The neutral manganese vacancy (V_Mn) in B2 Mn1 (No. 191) (supercell size: 24 atoms, chemical potential limit: Mn-rich) was studied in PBEsol, where its defect formation energy equals 1.56 eV.

Within PBE, the neutral oxygen vacancy (V_O) (next to 1 Mg and 3 Zn) in ordered Mg₀.₅Zn₀.₅O (No. 46) (vs. pure elements, 32 atoms/cell) (remark: doubtful: it includes the strain energy of another functional's geometry) is found to have a defect formation energy of 3.96 eV.

Within LAK, the neutral gallium vacancy (V_Ga) in Ga1 P1 (supercell size: 32 atoms, chemical potential limit: P-rich) (remark: doubtful: it includes the strain energy of another functional's geometry) is found to have a defect formation energy of 4.03 eV.

Within PBEsol, the neutral nitrogen vacancy (V_N) (next to 3 Ge and 1 Mg) in Ge1 Mg1 N2 (No. 156) (36-atom supercell, +2% in-plane biaxial strain, (0001)-oriented in the ordered crystal's frame, pure-element reservoirs) is found to have a defect formation energy of 2.32 eV.

Within MACE-MPA-0 (machine-learned potential), the neutral indium vacancy (V_In) in Nb₂InC MAX phase (vs. pure elements, 32 atoms/cell) is found to have a defect formation energy of 1.84 eV.

Within PBEsol, the neutral carbon vacancy (V_C) (4-fold site) in C2 Si1 Ta1 (No. 186) (vs. pure elements, 32 atoms/cell) is found to have a defect formation energy of 0.58 eV.

Within PBEsol, the neutral oxygen vacancy (Vac_O) in Na3 O4 V1 (No. 121) (vs. pure elements, 32 atoms/cell) is found to have a defect formation energy of 5.10 eV.

Within PET-OMat-S (machine-learned potential), the neutral germanium vacancy (V_Ge) (site 3 of 3) in Ge3 N8 Si2 Sn1 (No. 6) (vs. pure elements, 28 atoms/cell) is found to have a defect formation energy of 8.58 eV.

Within PBEsol, a neutral Si-on-Sn antisite (site 2 of 2) in Sn4Ge2HfSiO16 (Fmmm) (24-atom cell, from the pure elements) (remark: doubtful: it includes the strain energy of another functional's geometry) is found to have a defect formation energy of -2.68 eV.

The neutral nitrogen vacancy (V_N) (next to 6 Hf) in ordered Hf₀.₅Zr₀.₅N (No. 164) (vs. pure elements, 32 atoms/cell) was studied in LAK (remark: doubtful: it includes the strain energy of another functional's geometry), where its defect formation energy equals 3.64 eV.

A neutral N vacancy in ZrN (I4/mmm) (under +3% of biaxial strain in the (001) plane, 32-atom cell, Zr-rich) was studied in PET-OMAD-S (machine-learned potential), where its defect formation energy equals -0.81 eV.

Within r2SCAN, neutral antisite tantalum on the molybdenum sublattice (Ta_Mo) (site 1 of 2) in Mo1 N2 Ta1 (No. 164) (vs. pure elements, 32 atoms/cell) (remark: doubtful: it includes the strain energy of another functional's geometry) is found to have a defect formation energy of -1.20 eV.

Within r2SCAN, the neutral oxygen vacancy (V_O) (site 3 of 4) in ordered Si₀.₇₅Ge₀.₂₅O₂ (No. 5) (vs. pure elements, 48 atoms/cell) (remark: doubtful: it includes the strain energy of another functional's geometry) is found to have a defect formation energy of 5.56 eV.

The neutral zinc vacancy (V_Zn) (site 2 of 3) in gamma-brass Co₂Zn₁₁ (supercell size: 26 atoms, chemical potential limit: Zn-rich) was studied in PBEsol, where its defect formation energy equals 0.87 eV.

Within LDA, the neutral selenium vacancy (V_Se) in Se1 Te1 W1 (No. 164) (vs. pure elements, 24 atoms/cell) (remark: doubtful: it includes the strain energy of another functional's geometry) is found to have a defect formation energy of 3.72 eV.

Within r2SCAN, a neutral O vacancy (site 3 of 4) in CsLiH4SO5 (Cm) (24-atom cell, from the pure elements) (remark: doubtful: it includes the strain energy of another functional's geometry) is found to have a defect formation energy of 3.65 eV.

Within PBE, a neutral native tellurium interstitial (Teᵢ) in Ge1 Sb2 Sn1 Te5 (No. 8) (vs. pure elements, 36 atoms/cell) (remark: doubtful: it includes the strain energy of another functional's geometry) is found to have a defect formation energy of 0.96 eV.

Within rVV10, the neutral sulfur vacancy (V_S) in Ga1 In1 S1 Se1 (No. 187) (vs. pure elements, 32 atoms/cell) is found to have a defect formation energy of 2.22 eV.

Within MACE-MPA-0 (machine-learned potential), the neutral copper vacancy (V_Cu) in Cu1 In1 O6 Sn2 (No. 146) (vs. pure elements, 40 atoms/cell) is found to have a defect formation energy of -0.36 eV.

Within AM05, a neutral interstitial nitrogen atom (Nᵢ) in C54 TiSi₂ (No. 70) ((001) biaxial strain ε = +2.4%, 36-atom cell, Si-rich limit) (remark: doubtful: it includes the strain energy of another functional's geometry) is found to have a defect formation energy of 0.23 eV.

A neutral interstitial hydrogen atom (Hᵢ) in Co4 Nb1 Ti1 (No. 216) (vs. pure elements, 24 atoms/cell) was studied in PBE, where its defect formation energy equals 0.25 eV.

The neutral aluminum vacancy (V_Al) in wurtzite AlP (supercell size: 36 atoms, chemical potential limit: Al-rich) was studied in AM05 (remark: doubtful: it includes the strain energy of another functional's geometry), where its defect formation energy equals 4.93 eV.

The neutral zinc vacancy (V_Zn) (next to 4 S) in Cd2 S4 Se1 Zn3 (No. 160) (vs. pure elements, 40 atoms/cell) was studied in PBE+D3 (remark: doubtful: it includes the strain energy of another functional's geometry), where its defect formation energy equals 4.08 eV.

Within PBEsol+D3(BJ), a neutral Al-on-As antisite in Al2AsP (P-4m2) (32-atom cell, from the pure elements) (remark: doubtful: it includes the strain energy of another functional's geometry) is found to have a defect formation energy of 3.87 eV.

Within r2SCAN, a neutral O interstitial in α-Al2S3 (P61) (30-atom cell, Al-rich) (remark: doubtful: it includes the strain energy of another functional's geometry) is found to have a defect formation energy of -1.51 eV.

Within PBEsol, a neutral S vacancy (site 4 of 4) in W3MoS8 (Pmm2) (24-atom cell, from the pure elements) (remark: doubtful: it includes the strain energy of another functional's geometry) is found to have a defect formation energy of 3.25 eV.

A neutral Ga-on-As antisite (next to 4 Ga) in Ga2AlPAs2 (P3m1) (24-atom cell, from the pure elements) was studied in PBEsol+D3(BJ) (remark: doubtful: it includes the strain energy of another functional's geometry), where its defect formation energy equals 1.75 eV.

The neutral sulfur vacancy (V_S) in ordered PtS₀.₅Se₁.₅ (No. 6) (vs. pure elements, 24 atoms/cell) was studied in PBE+D3(BJ), where its defect formation energy equals 2.08 eV.

Within PBEsol, the neutral ruthenium vacancy (V_Ru) (site 1 of 2) in Ir1 O8 Ru2 Ti1 (No. 35) (vs. pure elements, 24 atoms/cell) (remark: doubtful: it includes the strain energy of another functional's geometry) is found to have a defect formation energy of 3.77 eV.

Within rev-vdW-DF2, the neutral tungsten vacancy (V_W) in ordered W₀.₅Mo₀.₅S₂ (No. 164) (vs. pure elements, 48 atoms/cell) (remark: doubtful: it includes the strain energy of another functional's geometry) is found to have a defect formation energy of 6.26 eV.

A neutral Pd vacancy in PdAu (R-3m) (32-atom cell, Au-rich) was studied in PBEsol, where its defect formation energy equals 1.30 eV.

Within LDA, neutral antisite tin on the germanium sublattice (Sn_Ge) in Ge1 Si4 Sn1 (No. 44) (vs. pure elements, 30 atoms/cell) (remark: doubtful: it includes the strain energy of another functional's geometry) is found to have a defect formation energy of 0.14 eV.